S in fcc Cu at the Σ = 11 symmetric tilt boundary, GB plane (113), rotation axis [1-10], 0.85 nm² per solute atom by PBEsol (remark: the same calculation in r2SCAN missed its lab check) → ΔE$_{seg}$ for the most stable segregation site, bulk Cu substitutional reference (negative = attractive) -0.35 eV